Calculated properties

| Crystal | Symmetry | Case | Method | Result |
|---|---|---|---|---|
| Sc2Ru2Al | Immm, #71 | biaxially strained by -0.8% in the (001) plane | r2SCAN | density of states within about 0.2 eV of the Fermi level 0.663 states/eV per atom; energy relative to the unstrained cell 1.978 meV/atom; mean in-plane stress, positive in tension -2.166 GPa |
| CrVCoSi | F-43m | - | r²SCAN-L | volume 11 Å³/atom |